First-principles data

Within G0W0+BSE, C₆Br₄O₆Ru₂ in C2/m, #12 (at 4 GPa) is found to have a binding energy of the lowest zero-momentum exciton of 1.210 eV, an energy of the first bright exciton of 4.039 eV and a n_BSE(589 nm) of 1.995. Zr₆C₃N₂ in C2/m, #12 was studied in GGA-PBEsol, where its DOS near EF (about ±0.4 eV) equals 0.309 states/eV per atom.